First-principles data

[DFT (PBEsol)] Mg3Ga2Al, (010) film, about 7 Å thick ({001} on the underlying tetragonal axes), with In for the outermost Mg (remark: doubtful): electronic density of states near the Fermi level (within about 0.2 eV) = 0.422 states/eV per atom
[HSE06 hybrid DFT] TaNiAl2 [P4/mmm], (110) surface, 6.0 Å film: electronic density of states near the Fermi level (within about 0.2 eV) = 0.497 states/eV per atom
[DFT (PBEsol)] Mg-Zr-Sn compound MgZrSn [P4/nmm], (001) facet, film thickness 7.8 Å: electronic density of states near the Fermi level (within about 0.2 eV) = 0.851 states/eV per atom
[r2SCAN meta-GGA] scandium gallium oxide Sc4Ga2O [I4/mmm]: electronic density of states near the Fermi level (within about 0.2 eV) = 0.422 states/eV per atom
[HSEsol] iron silicide Fe5Si [Cmmm], (010) facet, film thickness 5.9 Å: electronic density of states near the Fermi level (within about 0.2 eV) = 0.329 states/eV per atom, spin polarisation in the vicinity of the Fermi level = -26.34 %, largest on-site spin moment = 3.099 μ_B
[HISS] titanium ruthenium silicide Ti2RuSi2, slab model of the (100) surface, ~9 Å thick, indexed on the ordered crystal's axes, outermost Ti replaced by Hf: electronic density of states near the Fermi level (within about 0.2 eV) = 0.321 states/eV per atom
[r2SCAN meta-GGA] ZrTiCoPd [P4mm]: electronic density of states near the Fermi level (within about 0.2 eV) = 0.838 states/eV per atom, average Fermi velocity = 2.931 10⁵ m/s
[r2SCAN+rVV10] RuTlOCl4 [C2/m], freestanding sheet, 1-layer (remark: doubtful): electronic density of states near the Fermi level (within about 0.2 eV) = 0.421 states/eV per atom
[DFT (PBEsol)] Ti-Fe-Ga compound Ti5Fe4Ga [P4/mmm], (101) facet, film thickness 8.6 Å: electronic density of states near the Fermi level (within about 0.2 eV) = 0.869 states/eV per atom
[r2SCAN meta-GGA] Ti3NbC2N2 [R3m], (11-20) facet, film thickness 7.6 Å: electronic density of states near the Fermi level (within about 0.2 eV) = 0.402 states/eV per atom
[HSE12s] zirconium platinum silicide ZrPtSi [P63mc], (10-10) facet, film thickness 7.3 Å: electronic density of states near the Fermi level (within about 0.2 eV) = 0.504 states/eV per atom
[MS0] Ti4C3O [R-3m], (11-20) facet, film thickness 6.1 Å: electronic density of states near the Fermi level (within about 0.2 eV) = 0.555 states/eV per atom
[HSE06 hybrid DFT] Pb8Te [I4/mmm]: electronic density of states near the Fermi level (within about 0.2 eV) = 0.521 states/eV per atom
[TM] YRh2Sn [I4/mmm], (100) surface, 11.1 Å film: electronic density of states near the Fermi level (within about 0.2 eV) = 0.425 states/eV per atom
[r2SCAN meta-GGA] Pd2In3 [P-3m1], (11-20) surface, 9.1 Å film: electronic density of states near the Fermi level (within about 0.2 eV) = 0.381 states/eV per atom
[rVV10] vanadium tin sulfide VSn2S6 [R-3], freestanding sheet, 1-layer: electronic density of states near the Fermi level (within about 0.2 eV) = 0.346 states/eV per atom